DFT-r2SCAN predicts that orthorhombic Pca2₁ ZrO2 ((001) thin film, 0% biaxial misfit strain, collective polarization reversal with the roles of the polar and spacer layers interchanged) (remark: the same calculation in r2SCAN+rVV10 missed its lab check; real films switch at far lower fields) has an intrinsic coercive field from the path's steepest slope (forward) of 10.2 MV/cm and an intrinsic coercive field from the path's steepest slope (backward) of 10.6 MV/cm. DFT (LDA) gives polar orthorhombic (Pca21) HfO2 with Ca on 6.25% of the cation sites and Mo on 6.25% of the cation sites (stress-free, one quasi-random Hf28Ca2Mo2O64 cell, uniform polarization reversal through the tetragonal structure) (remark: the same calculation in r2SCAN+rVV10 missed its lab check; real films switch at far lower fields) an intrinsic coercive field from the path's steepest slope (forward) of 10.8 MV/cm and an intrinsic coercive field from the path's steepest slope (backward) of 14.0 MV/cm. DFT (LDA) predicts that wurtzite AlN co-doped with Ca (8.33% of cation sites) and Ge (8.33% of cation sites) (σ = 0, Al40Ca4Ge4N48 SQS (one configuration), homogeneous P reversal, wurtzite → h-BN-like → inverted wurtzite) (remark: the same calculation in r2SCAN+rVV10 missed its lab check; real films switch at far lower fields) has an intrinsic coercive field from the path's steepest slope (forward) of 28.8 MV/cm and an intrinsic coercive field from the path's steepest slope (backward) of 28.5 MV/cm. r²SCAN+rVV10 predicts that polar orthorhombic (Pca21) ZrO2 with Nb on 12.5% of the cation sites and N on 6.25% of the anion sites (σ = 0, Zr28Nb4O60N4 SQS (one configuration), homogeneous P reversal through Pbcm, O anions traversing the metal planes) (remark: this method missed its lab check; real films switch at far lower fields) has an intrinsic coercive field from the path's steepest slope (forward) of 12.4 MV/cm and an intrinsic coercive field from the path's steepest slope (backward) of 12.4 MV/cm. DFT-PBEsol gives polar orthorhombic (space group No. 29) ZrO2 co-substituted with La (6.25% of cation sites) and Ti (3.12% of cation sites) plus compensating O-site vacancies (1.56% of O sites) (zero stress, single Zr29La2TiO63 SQS cell, homogeneous polarization switching with polar and spacer layers interchanged) (remark: the same calculation in r2SCAN+rVV10 missed its lab check; real films switch at far lower fields) an intrinsic coercive field from the path's steepest slope (forward) of 7.0 MV/cm and an intrinsic coercive field from the path's steepest slope (backward) of 7.0 MV/cm. DFT-r2SCAN gives Al-doped polar orthorhombic (Pca2_1) HfO2 with Al on 6.25% of cation sites, compensating vacancies on 1.56% and uncompensated vacancies on 1.56% of the O sites (zero stress, single Hf30Al2O62 SQS cell, homogeneous polarization switching with polar and spacer layers interchanged) (remark: the same calculation in r2SCAN+rVV10 missed its lab check; real films switch at far lower fields) an intrinsic coercive field from the path's steepest slope (forward) of 14.8 MV/cm and an intrinsic coercive field from the path's steepest slope (backward) of 7.8 MV/cm. DFT-r2SCAN gives wurtzite ZnO co-doped with Li (4.17% of cation sites) and Ga (4.17% of cation sites) (σ = 0, Zn44Li2Ga2O48 SQS (one configuration), homogeneous P reversal, wurtzite → h-BN-like → inverted wurtzite) (remark: the same calculation in r2SCAN+rVV10 missed its lab check; real films switch at far lower fields) an intrinsic coercive field from the path's steepest slope (forward) of 18.3 MV/cm and an intrinsic coercive field from the path's steepest slope (backward) of 17.9 MV/cm. r²SCAN+rVV10 gives polar orthorhombic (Pca21) ZrO2 with Y on 12.5% of the cation sites and Nb on 12.5% of the cation sites (stress-free, one quasi-random Zr24Y4Nb4O64 cell, uniform polarization reversal with the polar and spacer layers swapping roles) (remark: this method missed its lab check; real films switch at far lower fields) an intrinsic coercive field from the path's steepest slope (forward) of 6.2 MV/cm and an intrinsic coercive field from the path's steepest slope (backward) of 8.2 MV/cm. DFT-r2SCAN gives ZrO2 (polar orthorhombic Pca2₁) doped with Sc on 6.25% of the cation sublattice and charge-balanced by vacancies on 1.56% of O sites (σ = 0, Zr30Sc2O63 SQS (one configuration), homogeneous P reversal through Pbcm, O anions traversing the metal planes) (remark: the same calculation in r2SCAN+rVV10 missed its lab check; real films switch at far lower fields) an intrinsic coercive field from the path's steepest slope (forward) of 15.4 MV/cm and an intrinsic coercive field from the path's steepest slope (backward) of 15.2 MV/cm. DFT-PBEsol predicts that polar orthorhombic (space group No. 29) ZrO2 co-substituted with Y (3.12% of cation sites) and Ga (3.12% of cation sites) plus compensating O-site vacancies (1.56% of O sites) (σ = 0, Zr30YGaO63 SQS (one configuration), homogeneous P reversal through Pbcm, O anions traversing the metal planes) (remark: the same calculation in r2SCAN+rVV10 missed its lab check; real films switch at far lower fields) has an intrinsic coercive field from the path's steepest slope (forward) of 14.0 MV/cm and an intrinsic coercive field from the path's steepest slope (backward) of 13.5 MV/cm. DFT (LDA) predicts that hexagonal wurtzite ZnO with 2.08% oxygen deficiency in the form of uncompensated vacancies (Zn48O47 cell at zero stress, uniform ferroelectric switching through the h-BN-like structure) (remark: the same calculation in r2SCAN+rVV10 missed its lab check; real films switch at far lower fields) has an intrinsic coercive field from the path's steepest slope (forward) of 20.9 MV/cm and an intrinsic coercive field from the path's steepest slope (backward) of 20.9 MV/cm. DFT-PBEsol gives ZrO2:Ce (Pca2₁, Ce on 6.25% of cation sites) (film orientation (111), biaxial strain -1%, one Zr30Ce2O64 SQS, switching path: uniform, via Pbcm, oxygen through the cation planes) (remark: the same calculation in r2SCAN+rVV10 missed its lab check; real films switch at far lower fields) an intrinsic coercive field from the path's steepest slope (forward) of 13.9 MV/cm and an intrinsic coercive field from the path's steepest slope (backward) of 13.6 MV/cm.